DFT results

Q: What does MS1 give for Re on the Sn site in Ca₂O₄Sn (Pbam) (sublattice concentration 1/4) (remark: doubtful: it includes the strain energy of another functional's geometry)?
A: The ΔE_sub is 2.3 eV.

Q: What does GGA-PBEsol give for In on the Ir site in IrOTi₃ (I4/mcm) (sublattice concentration 1/8)?
A: The ΔE_sub is 1.5 eV.

Q: What does HSE give for Ir on the Al site in w-AlN (sublattice concentration 1/24) (remark: doubtful: it includes the strain energy of another functional's geometry)?
A: The ΔE_sub is 7.4 eV.

Task: estimate the r²SCAN result for Pd substituting for Ag in SrAgZn2In (C2) (1 in 5).
Answer: ΔE_sub -0.8 eV

Task: estimate the rSCAN result for O on the N site (site 3 of 3) in AlIn₂N₆Sc₃ (P3̄m1) (sublattice concentration 1/18) (remark: doubtful: it includes the strain energy of another functional's geometry).
Answer: ΔE_sub -1.8 eV

Task: estimate the AM05 result for Li on the Si site in full-Heusler Co₂FeSi (sublattice concentration 1/8) (remark: doubtful: it includes the strain energy of another functional's geometry).
Answer: ΔE_sub 1.4 eV

Task: estimate the GGA-PBEsol result for Si on the Pt site in Al₃Pt₂ (P3̄m1) (sublattice concentration 1/18) (remark: doubtful).
Answer: ΔE_sub 3.2 eV

Task: estimate the MACE-MPA-0 (machine-learned potential) result for Ca on the Sr site in Ge₂IrSr (C2/c) (sublattice concentration 1/8).
Answer: ΔE_sub 0.0 eV

Q: What does r²SCAN give for Sn on the P site in GaIn₃PSb₃ (P1) (sublattice concentration 1/4)?
A: The ΔE_sub is 1.1 eV.

Task: estimate the r²SCAN result for I on the Te site (4-fold site) in Pd₃Te₄ (C2/m) (sublattice concentration 1/16).
Answer: ΔE_sub 0.2 eV

Q: What does AM05 give for Mo on the W site in MnN₂W (P6₃/mmc) (sublattice concentration 1/8) (remark: doubtful: it includes the strain energy of another functional's geometry)?
A: The ΔE_sub is -0.2 eV.

Task: estimate the GGA-PBEsol result for Pt on the Cd site in As₂Cd (I4₁22) (sublattice concentration 1/8).
Answer: ΔE_sub 0.8 eV